Simulation summary

We ran r2SCAN+rVV10 on GaCr8Te16 [P3m1, trigonal] (remark: the magnetic order is undecided) and found that its maximum local magnetic moment is 3.11 μ_B, its magnetization is 0.00 T, its magnitude of the spin polarisation P at the Fermi energy is 0.00 % and its lowest energy among non-FM spin configurations, referenced to FM is -4 meV per magnetic atom.